| crystal | space group | system | theory | remark | relaxed cleavage energy (sum over both faces, 1×1 cell) [J/m^2] | unrelaxed cleavage energy (total for both faces) [J/m^2] |
|---|---|---|---|---|---|---|
| BeO | P63mc | cleavage on the (0001) plane, wurtzite structure, cut between atomic planes 1.65 Å apart, with Be outermost on one side and O on the other | r²SCAN+rVV10 on r²SCAN geometries | not checked against measurements; may depend on the slab's thickness | 9.40 | 10.21 |